DFT results

crystal, symmetry, case, theory, remark, result
GaAs, F-43m, "Bi on As's site at the antiphase boundary on (110), after sliding sideways from the ideal structure, charge 0", r2SCAN (VASP), -, relaxation volume Ω_rel in the bulk-like region distant from the fault 14.8 Å³
m-hafnia, -, "C-for-O substitution next to an O monovacancy, charge -1, spin 1/2, on the O site with 4 Hf at a mean 2.20 Å and the O site with 3 Hf at a mean 2.08 Å, about C1 symmetry, nucleus: O with 4 Hf at 2.10 to 2.26 Å, 2.1 Å from the atom with the most spin", DFT-HSE06, -, p-projected spin magnetization within the atom's PAW sphere 0.006 electrons
CH₂C(CH₂)CHO* → CH₂C(CH₂)CO* + H* on Ru(0001), -, -, rev-vdW-DF2, -, length of the breaking C-H bond in the transition state 1.53 angstrom; magnitude of the imaginary frequency at the transition state in the rigid-slab approximation 705 cm^-1; net Bader charge of the adsorbate at the transition state -0.78 e; ΔZPE‡ (forward) -0.14 eV
rutile TiO₂ with 2 Al_Ti and 1 V_O per 16-f.u. cell, -, "(101) film, biaxial strain ε = +1%, minimum-energy configuration among those sampled, P1, ideal rutile coordinate system", DFT (LDA), the same calculation in PBEsol on the r2SCAN+rVV10 structure missed its lab check; the rutile cell can't hold a distortion that may lower it; for one orientation of the dopants, optical dielectric constant along the a axis 6.20; high-frequency relative permittivity ε_∞ in the b direction 6.23; optical permittivity ε_∞ along c 7.72
the reaction CH2C(C)CH2* → CH2C(C)CH* + H* on Al-terminated RuAl(100) precovered with 1.9 tmm per nm², -, "1.07 nm² cell, tmm: trimethylenemethane", harmonic transition-state theory on optB88-vdW//rev-vdW-DF2, the same calculation in rev-vdW-DF2 missed its lab check on clean surfaces' barriers, "decadic logarithm of the forward rate coefficient in s⁻¹ at 200 °C -5.1; decadic logarithm of the forward rate coefficient in s⁻¹ at 300 °C -1.9; decadic logarithm of the forward rate coefficient in s⁻¹ at 400 °C 0.3; log10 of the site-normalized backward rate constant in s⁻¹ at unit coverages, 300 °C 8.6"
"amorphous Si₂N₂O with surface concentrations [NH₂] = 1.7 nm⁻², [OH] = 3.4 nm⁻² and [NH] = 3.4 nm⁻²", -, "etch step (*NH)2(*O)SiF + H2O(g) → (*NH)(*O)SiF(OH) + *NH2 (H2O breaking the Si-N back bond), at the Si initially coordinated to one F (1.59 Å), one O (1.64 Å) and two N (1.69, 1.71 Å), cleavage of its 1.71 Å bond, 1.18 nm² surface cell", HSE06-D3(BJ)//r2SCAN+rVV10, "not checked against measurements; its edge-sharing tetrahedra may be unusually reactive; one patch of a glass that a learned potential made; one site of one small amorphous model; the surface is metastable, as it has a lower form", ΔE (separated reactants → product) -0.91 eV
alpha-quartz SiO2, P3221, "S on O's site, charge +1, spin 1/2, about C1 symmetry, nucleus: O with 2 Si at 1.62 Å, 3.11 Å from the atom with the most spin", r2SCAN on HSE06 geometries, -, eQV_zz/h at the ¹⁷O nucleus -5.01 MHz; spin-up minus spin-down electron count in the atom's Voronoi cell 0.028 electrons
SiBr₃* → SiBr₂* + Br* on the Si/Ti-terminated C54-TiSi₂(131) surface (lattice parameters a < b < c), -, -, harmonic transition-state theory on optB88-vdW//rev-vdW-DF2, the same calculation in rev-vdW-DF2 missed its lab check on barriers; a reactant or product has no intact minimum; further bonds break past the saddle, decadic logarithm of the forward rate coefficient in s⁻¹ at 200 °C 12.3; decadic logarithm of the forward rate coefficient in s⁻¹ at 300 °C 12.4; decadic logarithm of the forward rate coefficient in s⁻¹ at 400 °C 12.4
CHCHO(a) → HCO(a) + CH(a) on the tungsten (110) surface, -, -, optB88-vdW//rev-vdW-DF2, not checked against measurements, reaction energy with each species adsorbed separately -0.86 eV
4H-SiC, P63mc, "interstitial H next to interstitial H, 4H polytype, charge 0, C3v symmetry, local vibrational mode: the highest of 3, mainly a stretch of H-H", DFT-r2SCAN, -, kinetic energy distribution (KED) fraction for one of the two H atoms in the defect 0.52; mode kinetic energy fraction on the second of the defect's two H atoms 0.48; polar angle θ of the displacement relative to c (one H of the two in the defect) 1 °
the reaction Al(N(CH3)2)Br* → Al(N(CH3)2)* + Br* on Al-terminated γ-TiAl(110), -, -, harmonic transition-state theory on RPBE//rev-vdW-DF2, -, "decadic logarithm of the forward rate coefficient in s⁻¹ at 200 °C 4.7; decadic logarithm of the forward rate coefficient in s⁻¹ at 300 °C 6.1; decadic logarithm of the forward rate coefficient in s⁻¹ at 400 °C 7.0; log10 of the site-normalized backward rate constant in s⁻¹ at unit coverages, 300 °C 12.6"
β-Si₃N₄(101̄0) after adsorption of 13.6 chlorine atoms per nm² on the clean surface, -, surface area of 1.32 nm² per cell, r2SCAN+rVV10, "a rebuilt layer, which a real surface needn't reach", "average Bader charge before modification on lifted surface Si bonded to 3 added Cl 3.20 e; mean Bader charge on the modified surface, lifted Si bonded to 3 added Cl 3.08 e; Si–N bond length before modification, averaged over the intact back bonds of raised surface Si bonded to 3 added Cl 1.619 angstrom; ⟨d(Si–N)⟩ after modification (unbroken back bonds, lifted surface Si bound to 3 added Cl) 1.751 angstrom"
bare α-Al₂O₃ (0001) substrate, -, "surface Al atom (bonded to 3 O, and to Cl of the adsorbate; 0.2 Å above the adsorbate-free surface's top heavy atom) beside intact adsorbed SiCl4, adsorption density 0.73 nm⁻²", HSE06 ΔSCF on r2SCAN+rVV10 geometries, "its lab check passed, but had no case like this; at best metastable, as a reacted form is lower", Al 2p3/2 binding energy shift relative to the substrate peak 0.19 eV
Al2Y, Fd-3m, r2SCAN structure, r2SCAN + Boltzmann transport with a constant relaxation time, this method missed its lab check on Hall coefficients for a constant mean free path, ordinary low-field Hall coefficient R_H at 295 K (negative for electrons) 2.84 ×10⁻¹⁰ m³/C
silver at the coincidence-lattice interface between the (001) faces of Mo and TiN, -, "one impurity atom per 0.79 nm², near-coincidence match of 8:9 surface cells, in-plane rotation 45°, misfit accommodated by straining TiN -0.7% and -0.7%", DFT-r2SCAN, "not checked against measurements; an idealized interface, with no sites tried inside the TiN", "segregation energy at the most stable site, relative to a substitutional site in bulk Mo (negative = favorable segregation) -2.30 eV"
Ag, Fm-3m, "In-Rh pair (In on Ag's site and Rh on Ag's site), 108-site supercell, 5.05 Å apart, on lattice sites 5.03 Å apart, sharing 2 host neighbours", DFT-r2SCAN, -, closest Rh-Ag contact 2.86 angstrom; Rh off-site displacement 0.02 angstrom